| Crystal | Symmetry | Case | Theory | Remark | Surface formation energy [J/m2] |
|---|---|---|---|---|---|
| CoNi3Si8(111) surface | I4/mmm | ISPIN = 1 | DFT-r2SCAN | - | 1.49 |
| Na4In2Te3(01-15) surface | R-3m | - | r²SCAN+rVV10 | - | 0.28 |
| TaNb(001) surface | Cmmm | - | DFT-r2SCAN | - | 2.67 |
| GaB4As5(312) surface | I-4 | - | r²SCAN+rVV10 | - | 1.37 |
| Li4Cu6Mg2As4S13 | I-42m | (112) surface | DFT-r2SCAN | may be polar | 0.57 |
| Pd2(SeO3)(TeO3) | Pm | (012)-oriented surface | r²SCAN+rVV10 | may be polar | 0.80 |
| LiMg2InTe4 | I-4 | (100) surface | r²SCAN+rVV10 | - | 0.70 |
| Ta3V3C | Fd-3m | (211) surface | DFT-r2SCAN | - | 3.10 |
| HfZn | Cmcm | (100) surface | DFT-PBEsol | - | 1.95 |
| Na3CuSc2In2S8(102) surface | P2/m | - | r²SCAN+rVV10 | - | 0.56 |
| Sc2O3 | Pna21 | (120) surface | DFT-r2SCAN | - | 1.49 |
| K2Na13(111) surface | P4_2/mnm | - | DFT-r2SCAN | - | 0.20 |